Calculated properties

## HfSSe in P21/m, sheet, 2 layers
DFT-LDA results
E_vac − E_VBM: 5.8 eV